Compound  System  Functional  Remark  ΔG of TS5 (Ge–N cleavage) vs. separated reactants at 25 °C [kJ mol⁻¹]
cleavage by aqueous HCl of the Ge–N bond in a GeF3-NHGe(OH)3 cluster modeling the oxidized surface of germanium nitride  extra explicit H2O: 3, etchant: 1 mol/L, preassociated, mechanism: associative  ωB97M-V/C-PCM//B3LYP-D4  this method missed its lab check; no saddle was found, so a constrained structure stands in for it  -17.2